[RPBE] wurtzite BP (10-10), 13.9 Å film: electron affinity (EA) = 4.3 eV
[LDA] beta-Si₃N₄, Ga substituting for Si, 1 in 12 (remark: doubtful: the moment doesn't fit the electron count, so bands are partly filled on this k-mesh): total spin moment per cell = 0.680 Bohr magnetons, maximum spin magnetic moment on a single atom = 0.130 Bohr magnetons
[r2SCAN] In3Ga2AlAs3N3 (P3m1) (remark: doubtful: it includes the strain energy of another functional's geometry): mixing enthalpy with respect to P3m1 In₃Ga₂AlAs₆ and P3m1 In₃Ga₂AlN₆ = 256.9 meV/atom
[PBEsol] Al2GeSiO7 (Cm), (010) surface, 11.8 Å film: E_vac − E_VBM = 7.1 eV